Simulation summary

Task: estimate the harmonic transition-state theory on rev-vdW-DF2 result for the elementary step O2* → 2O* on Rh(111) in the presence of 3.0 PF3* per nm² (in-plane cell area 1.01 nm²) (remark: this method missed its lab check on clean surfaces' barriers).
Answer: log10 k_f(200 °C) in s⁻¹ 12.3, log10 k_f(300 °C) in s⁻¹ 12.4, log10 k_f(400 °C) in s⁻¹ 12.6 and lg(k_rev/s⁻¹) at 300 °C, site-normalised, unit coverages -10.1

Task: estimate the DFT (PBEsol) result for migration of H atoms along the symmetric Σ7 [-111] tilt grain boundary on the (321) plane in fcc Ir (remark: the same calculation in r2SCAN missed its lab check).
Answer: Q along [-111] (formation + migration) 0.25 eV, Q along [1-45] (formation + migration) 0.43 eV, change in diffusion activation energy from bulk to boundary (direction of lowest activation energy) -0.18 eV and minimum Q_gb plus segregation energy, relative to lattice diffusion -0.89 eV

Task: estimate the DFT (PBEsol) result for a single Os adatom on monolayer MoTe2 (remark: the same calculation in r2SCAN+rVV10 missed its lab check on metal adatoms; the adatom is metastable, as it's lower once it enters or rearranges the surface).
Answer: adsorption energy referenced to the isolated gas-phase atom (negative if bound) -3.653 eV

Q: What does r2SCAN ΔSCF give for a nearest-neighbor Sr_La–H_i pair in rhombohedral LaAlO3 [R-3c] (charge 0, atom: Sr with 1 H at 2.27 Å, 12 O at 2.53 to 2.97 Å and 1 Al at 3.13 Å, part of the defect) (remark: such values missed their lab check, which had only other elements)?
A: The Sr 3d BE shift referenced to the strontium-on-lanthanum defect with charge -1 is 0.12 eV, the initial-state Sr 3d binding-energy shift with respect to the Sr_La defect with charge -1 is 0.15 eV and the core-hole screening contribution to the Sr 3d binding-energy shift with respect to substitutional Sr_La with charge -1 is -0.03 eV.

Task: estimate the harmonic transition-state theory on rev-vdW-DF2 result for cleavage of SiH3N(CH3)2* into SiH2N(CH3)2* + H* on a CoSi2(111) slab terminated by Si and pre-covered by 1.3 diisopropylacetamidinate per nm² (1.49 nm² cell, iPr-amd: N,N'-diisopropylacetamidinate) (remark: this method missed its lab check on clean surfaces' barriers; any barrier to entering the layer is left out; may be too fast, as any rise to the separated fragments isn't counted).
Answer: base-10 logarithm of the reaction probability per incident gas molecule at 300 °C, if not blocked by the layer -7.8

Q: What does ωB97M-V/SMD//B3LYP-D4 give for Si–O scission (cluster: Si(CH3)(OH)2-OSiH3, model for: low-k SiCOH, etchant: aq. F⁻) (1 further explicit water, etchant at 1 mol/L, associative path) (remark: this method missed its lab check; with so few waters the barrier may be far off)?
A: The gas-phase electronic energy component of the Gibbs free energy of activation at 25 °C is 5.2 kJ/mol, the continuum solvation contribution to ΔG‡ at 25 °C is 34.7 kJ/mol, the ΔZPE term of the free-energy barrier ΔG‡ at 25 °C is -1.6 kJ/mol, the thermal enthalpy correction to ΔG‡ (excluding ZPE) at 25 °C is -0.2 kJ/mol and the entropic component of the activation free energy (−TΔS, 25 °C) is 1.4 kJ/mol.

Task: estimate the LAK on r2SCAN geometries result for an O atom (bonded to 4 In; 2.97 Å from the defect) at interstitial H (charge -1; as a hydroxyl; nearest metals Zn at 2.3 Å, Zn at 2.6 Å, In at 2.7 Å, In at 2.7 Å and In at 3.0 Å) in amorphous In-Zn oxide (In:Zn = 5:1) (remark: such values missed their lab check; a learned potential made the glass; it may ionize in a larger cell; metals trap two of the electrons, and in HSE06 such forms are almost never as stable as charge +1; includes a lasting rearrangement of the glass; the sign means little, as η is near 1).
Answer: ¹⁷O quadrupole coupling constant (C_Q) 2.31 MHz

Task: estimate the r2SCAN+rVV10 result for Si(OEt)4 adsorbed on a free monolayer of MoS2, with one top S in 16 missing (undissociated, 0.72 molecules/nm²).
Answer: surface deformation energy 0.00 eV, adsorbate deformation energy 0.01 eV, adsorbate-slab interaction energy, excluding deformation energies -0.77 eV and nonlocal dispersion component of E_ads -0.59 eV

Task: estimate the rev-vdW-DF2 result for Mo(C6H6)2 adsorbed on Si-terminated Mo5Si3(110) (remark: this method missed its lab check on binding energies).
Answer: free energy of adsorption with harmonic vibrational contributions at 200 °C and 10 Pa 0.20 eV, free energy of adsorption with harmonic vibrational contributions at 300 °C and 10 Pa 0.45 eV and free energy of adsorption with harmonic vibrational contributions at 400 °C and 10 Pa 0.69 eV

Q: What does ωB97M-V/SMD//B3LYP-D4 with 12 explicit outer waters give for Br⁻ coordination to aqueous [InBr(H2O)5]²⁺ forming [InBr2(H2O)4]⁺ and releasing H2O (remark: this method missed its lab check; the method's mean absolute error on like measurements is 2.5 log units)?
A: The log10 of the association constant at 25 °C is 1.4 and the Δ_rG° at 25 °C is -8.3 kJ/mol.

Task: estimate the harmonic transition-state theory on r2SCAN+rVV10//rev-vdW-DF2 result for the reaction Al(N(CH3)2)I2* → AlI2* + N(CH3)2* on Al/Cu-terminated θ-CuAl2(101) (remark: the same calculation in rev-vdW-DF2 missed its lab check on barriers).
Answer: log10 k_f(200 °C) in s⁻¹ 6.8, log10 k_f(300 °C) in s⁻¹ 8.0, log10 k_f(400 °C) in s⁻¹ 8.8, lg(k_rev/s⁻¹) at 300 °C, site-normalised, unit coverages 10.7 and reactive sticking coefficient at 300 °C (log10) 0.0

Task: estimate the r2SCAN+rVV10 result for the etch step (*Si)SiF3 + Cl(g) → *Si• + SiClF3(g) (Cl• breaking the last Si-Si back bond; once the site has reacted with 2 F2) on Si(111) with one F bonded to every outermost Si atom (surface area of 1.15 nm² per cell) (remark: not checked against measurements; an adsorbed atom starts beneath the surface; its electronic state is in doubt; without the halogen atom's spin-orbit coupling).
Answer: energy of the adsorbed product state with respect to the separated reactants -3.19 eV